| Formula | Case | Theory | Remark | Result |
|---|---|---|---|---|
| a-SiO2 with 4.1 OH/nm² | etch step (*O)3Si(OH) + HF(g) → (*O)2SiF(OH) + *OH (HF breaking the Si-O back bond), initial Si site coordination: 4 O at 1.59/1.61/1.64/1.65 Å, A_cell = 1.45 nm² | RPBE//r2SCAN+rVV10 | r2SCAN+rVV10 missed its lab check on barriers; a higher saddle may lie on the way; one patch of a glass that a learned potential made; one site of one small amorphous model; the surface is metastable, as it has a lower form | activation barrier (from the adsorbed state) 1.53 eV; transition-state energy (relative to the separated reactants) 1.10 eV; reverse barrier 0.78 eV |
| strained Si(001)-2x1:H (+3.0% in-plane, negative for compression) | reaction H* + H* → H2(g) (recombinative desorption; both atoms leave one Si atom) with both atoms from the first of two neighbouring top atoms that aren't dimerised (SiH-H and SiH-H), periodic surface cell, 2.51 nm² | r2SCAN+rVV10 | this method missed its lab check on barriers; the saddle may be that of another motion | activation barrier 1.98 eV; reverse barrier (from the adsorbed products) 0.06 eV |